1. ordered Ge0.5Si2.5N4 in Pm, +2.25% biaxial strain in the (001) plane: PBEsol theoretical bandgap energy 3.60 eV
2. Ge2SnTe5Zn in P3m1: rev-vdW-DF2 theoretical bandgap energy 0.00 eV